Simulation summary

thallium cadmium oxide (TlCd$_{4}$O$_{5}$) (space group I4/m) | DFT-PBEsol | bulk modulus: 136 GPa
magnesium cobalt gallium germanide (Mg$_{2}$CoGaGe$_{2}$) (space group Pccm), no spin | DFT-r2SCAN | formation energy: -0.1 eV per atom
trirutile WV$_{2}$O$_{6}$ | derived from Berry phases for the Born charges (r2SCAN+U) | largest principal Born charge of W: 10.67 e
AlLiGe$_{2}$Si$_{7}$As$_{2}$ (space group R3m) | DFT-HSE06 | calculated band gap: 0.0 eV